one Cl atom on free-standing graphene with a divacancy by RPBE-D3(0) on r²SCAN+rVV10 geometries (remark: r2SCAN+rVV10 missed the one such barrier measured; bonds of the sheet break open; partly strain, at r2SCAN+rVV10's lattice constant) => energy barrier for passing through the sheet from the landing site 2.35 eV, energy at the permeation saddle point (free-atom limit taken as zero) 1.03 eV, transition-state energy for passing through the sheet, relative to ½ Cl2 2.33 eV, relative energy of the penetration transition state, pristine-sheet adatom reference 2.02 eV
single Cd atom on free-standing ML 1H-WS2 with an in-plane S divacancy, both vacancies in the top face at adjacent sites by rev-vdW-DF2 on r²SCAN+rVV10 geometries (remark: not checked against measurements; assumes that the spin changes freely) => Ea for penetration of the sheet from above, from the landing site 5.60 eV, crossing barrier from the lower face to the upper face, with the landed adatom as initial state 5.87 eV
one Cd atom on free-standing monolayer 1H-WSe2 with a vacancy of one W and three of its Se neighbours (cut from the upper face) by rev-vdW-DF2 on r²SCAN+rVV10 geometries (remark: not checked against measurements; leaving the opening costs more) => Ea for penetration of the sheet from above, from the landing site 0.47 eV, crossing barrier from the lower face to the upper face, with the landed adatom as initial state 0.29 eV
one Br atom on suspended graphene containing a double vacancy with its 4 rim C atoms replaced by O by RPBE-D3(0) on r²SCAN+rVV10 geometries (remark: r2SCAN+rVV10 missed the one such barrier measured; bonds of the sheet break open; the atom probably desorbs more easily than it passes; partly strain, at r2SCAN+rVV10's lattice constant) => energy barrier for passing through the sheet from the landing site 3.32 eV
one Nb atom on free-standing monolayer 1H-MoTe2 with one Te vacancy in the upper face by HSE06+rVV10 on r²SCAN+rVV10 geometries (remark: not checked against measurements; the top is a crossing of two electronic states; from below, a trap on the path costs more to leave; assumes that the spin changes freely; leaving the opening costs more; this method shows no barrier at that structure) => crossing barrier from the lower face to the upper face, with the landed adatom as initial state -0.13 eV
one P atom on free-standing monolayer 1H-WSe2 with a double Se vacancy spanning both faces at minimum separation by HSE06-D3(BJ) on r²SCAN+rVV10 geometries (remark: r2SCAN+rVV10 missed the one such barrier measured; bonds of the sheet break open; only between two bound sites, not for getting free; leaving the opening costs more; partly strain, at r2SCAN+rVV10's lattice constant) => energy barrier for passing through the sheet from the landing site 1.23 eV